DFT results

We ran hybrid DFT (HSE06) on Mg on In's site with added H near the interface of amorphous Al2O3 on amorphous In3GaZn2O8 (2.4 Å into the amorphous In3GaZn2O8 from interface 1) (remark: one site in one model) and found that its M_tot (spin) for charge state +2 is 0.00 μB.

When the reaction BH3(g) → BH2* + H* (dissociative adsorption) at the two atoms of one dimer (bare Si and bare Si) on clean strained-Si (001) surface (2×1, −1.5% in-plane strain) (2.29 nm² slab cell) is calculated with rev-vdW-DF2//r2SCAN+rVV10 (remark: r2SCAN+rVV10 missed its lab check on barriers), the activation energy with respect to the adsorbed reactant is 0.07 eV, the ΔE‡ measured from the infinitely separated reactants is -1.85 eV and the reverse barrier is 0.04 eV.

When GeLuPd₂ [Pnma] (DFT structure at the r2SCAN level, a axis longest and c shortest) is calculated with r2SCAN + SOC, the G/A (ballistic) across (001) is 0.189 ×10¹⁵ S/m², the G/A (ballistic) across (100) is 0.191 ×10¹⁵ S/m², the G/A (ballistic) across (010) is 0.306 ×10¹⁵ S/m², the G/A (ballistic) across (110) is 0.245 ×10¹⁵ S/m², the G/A (ballistic) across (101) is 0.197 ×10¹⁵ S/m² and the G/A (ballistic) across (011) is 0.230 ×10¹⁵ S/m².

We ran CCSD(T)//ωB97X-D3(BJ) on the gas-phase dissociative ionization e⁻ + GaClI → GaI⁺ + Cl + 2 e⁻ (remark: not checked against measurements) and found that its thermochemical reaction threshold ΔE(0 K) is 11.23 eV.